Computed values

crystal  system  method  remark  effective activation energy Ea,eff (largest uphill climb from any state to a later one, desorption included) [eV]
Ta(110) bearing 7.3 terrace F per nm²  etch step *TaF2 + *F → TaF3(g) (the Ta is an adatom, and takes F from the terrace), lateral cell area of 1.23 nm²  rev-vdW-DF2//r2SCAN+rVV10  not checked against measurements; a structure isn't fully relaxed  3.65